Calculated properties

compound & case & theory & remark & binding energy to the surface (negative if bound) [eV] \\
\hline
Al(OiPr)3 adsorbed on α-cristobalite SiO2(101) with 4.9 single silanols per nm² & coverage 0.61 per nm², intact & r2SCAN+rVV10 & this method missed its lab check; counts from the monomer, though the vapour can be largely dimers & -2.15 \\